Calculated properties

According to optB88-vdW, SnWTe$_8$ (P422) has a lowest optical phonon at the zone centre (negative if imaginary) of 12.50 cm⁻¹.
According to HSEsol, CuSbF2Br2 (Pmn21) has a calculated smallest direct gap of 2.102 eV.
According to r2SCAN meta-GGA, Ti$_2$TaVSe$_8$ (Cmm2) (remark: doubtful: it includes the strain energy of another functional's geometry) has a formation energy of -0.94 eV per atom.
At the GGA-PBE level, ordered Cd$_{0.5}$Zn$_{0.5}$Se$_{0.5}$Te$_{0.5}$ (P3m1) ((11$\bar{2}$0) in-plane biaxial strain of +1.5%) shows a calculated smallest direct gap of 0.502 eV.